Within r²SCAN, an In atom (bonded to 5 O; 2.55 Å from the defect) at interstitial H (charge +1; as a hydroxyl; nearest metals Ga at 2.3 Å, Zn at 2.5 Å, Zn at 2.5 Å, In at 2.6 Å and Zn at 2.7 Å) in amorphous form of InGaZnO$_{4}$ (remark: such values missed their lab check, which had only other elements; a learned potential made the glass) is found to have a ¹¹⁵In C_Q of 186 MHz and a quadrupolar asymmetry parameter η$_{Q}$ of 0.63.